[r2SCAN] Ga5P4As (R3m): a-axis length = 3.885 Å, cell parameter along the c axis = 47.58 Å, ρ_calc = 4.385 g/cc, avg. NN distance rNN = 2.367 Å